DD-RSH-CAM gives W_{Al} in Al4Sb3As [P-43m] (chemically ordered alloy) (remark: spin-orbit coupling matters here, and is left out; less sure for a partly filled d or f shell; a charge may not be stable) an ε(0/−) − E_v of 1.45 eV and an E_c − ε(0/−) of 0.02 eV.
DD-r²SCAN predicts that the H_{i}–N_{C} pair in carbon (C) [Fd-3m] (overall spin moment 1 μB when the defect charge is +1, 0 μB when it is 0) has an ε(+/0) − E_v of 0.99 eV and an E_c − ε(+/0) of 4.60 eV.
HSE06 gives Rh_{Cd} in wurtzite cadmium(II) sulfide (remark: less sure for a partly filled d or f shell) an ε(+/0) − E_v of 0.41 eV and an E_c − ε(+/0) of 1.82 eV.
HSE06 gives Cu_{In} in cubic indium(III) phosphide [F-43m] (overall spin moment 2 μB when the defect charge is 0, 1 μB when it is -1) an ε(0/−) − E_v of 0.24 eV and an E_c − ε(0/−) of 1.11 eV. Experiment gives InP (F-43m) a defect level above the valence band of 0.06 eV (for Cu, acceptor).
HSE06 predicts that Pt_{Zn} in zinc telluride (ZnTe) [F-43m] (remark: spin-orbit coupling matters here, and is left out; less sure for a partly filled d or f shell) has an ε(+/0) − E_v of 0.17 eV, an E_c − ε(+/0) of 2.15 eV, an ε(0/−) − E_v of 0.97 eV, an E_c − ε(0/−) of 1.35 eV, an ε(−/2−) − E_v of 1.75 eV and an E_c − ε(−/2−) of 0.57 eV.
r²SCAN+rVV10 on r²SCAN geometries gives interstitial Co in amorphous AlN (averaged over the lowest-energy site in each cell) (remark: not checked against measurements; a learned potential made the glass) an ε(2+/+) − E_v of 0.47 eV, an ε(+/0) − E_v of 1.60 eV and an ε(0/−) − E_v of 2.22 eV.
DD-r²SCAN predicts that Ni_{Si} in sinoite (disilicon dinitride oxide) (overall spin moment 5 μB when the defect charge is +1, 4 μB when it is 0) (remark: the spin is unsure) has an ε(+/0) − E_v of 1.32 eV and an E_c − ε(+/0) of 6.73 eV.
r2SCAN predicts that N_{i} in HZO (HfZrO4) [Pc] (net spin moment: 0 μB for charge +5, 1 μB for charge +4, metastable defect configuration for charge +4) (remark: one charge is never the lowest (negative U); an unsure charge correction; one charge would lose its carrier to a band; a lower structure may be missing; this method missed its lab check) has an ε(5+/4+) − E_v of 0.00 eV and an E_c − ε(5+/4+) of 4.47 eV.
G₀W₀@r²SCAN + r²SCAN relaxation energies predicts that Ta_{i} in boron nitride (BN) [F-43m] (remark: a lower state may be missing; not converged with the cell's size; spin-orbit coupling matters here, and is left out; less sure for a partly filled d or f shell; the host's gap may be too narrow; the guest may have taken a host atom's site; not checked against measurements) has an ε(+/0) − E_v of 4.03 eV and an ε(0/−) − E_v of 5.94 eV.
r²SCAN+rVV10 predicts that an adatom of As on free-standing monolayer 2H-MoS2 (remark: the same atoms are lower as another defect; such values missed their lab check) has an ε(+/0) − E_v of 0.47 eV, an E_c − ε(+/0) of 1.30 eV, a position of the +1/0 defect transition level relative to E_vac of -5.69 eV, an ε(0/−) − E_v of 1.78 eV, an E_c − ε(0/−) of -0.01 eV and a position of the 0/-1 defect transition level relative to E_vac of -4.38 eV.
G₀W₀@r²SCAN + r²SCAN+rVV10 relaxation energies predicts that Re_{Al} in cubic aluminum antimonide (remark: spin-orbit coupling matters here, and is left out; less sure for a partly filled d or f shell; not converged with the cell's size; not checked against measurements) has an ε(+/0) − E_v of 0.44 eV and an ε(0/−) − E_v of 1.58 eV.
HSE06 gives the H_{i}–Si_{Ga} pair in zinc-blende gallium(III) arsenide [F-43m] (charge-state-specific ground-state geometry) (remark: the pair may not be bound) an ε(2+/0) − E_v of 0.27 eV, a pressure dependence of the (+2/0) level above E_V, d(E_T − E_V)/dP of -42 meV/GPa and a rate of change with pressure of E_C − E_T for the (+2/0) level of 160 meV/GPa.
r²SCAN+rVV10 gives an adatom of F on free-standing monolayer WSe2 (2H) under 4% biaxial tension (remark: the same atoms are lower as another defect; such values missed their lab check) an ε(+/0) − E_v of 0.16 eV, an E_c − ε(+/0) of 0.96 eV and a position of the +1/0 defect transition level relative to E_vac of -5.24 eV.
r²SCAN+rVV10 with HSE06 band edges predicts that W_{Cd} in Mg3CdTe4 [P-43m] (chemically ordered alloy) (remark: spin-orbit coupling matters here, and is left out; less sure for a partly filled d or f shell; the host's gap may be too narrow) has an ε(2+/+) − E_v of 0.99 eV, an E_c − ε(2+/+) of 1.76 eV, an ε(+/−) − E_v of 2.05 eV and an E_c − ε(+/−) of 0.71 eV.
DD-RSH-CAM gives Cd_{Ge} in quartz-type germanium oxide (remark: the host's gap may be too wide) an ε(−/2−) − E_v of 5.15 eV and an E_c − ε(−/2−) of 3.22 eV.
HSE06 gives Y on Zr's site in monoclinic ZrO2 [P21/c] (net spin 2 μB at charge +1 and 1 μB at charge 0, in a metastable form at charge 0) (remark: the same atoms are lower as another defect; the host itself traps this carrier about as well) an ε(+/0) − E_v of 0.44 eV and an E_c − ε(+/0) of 4.85 eV.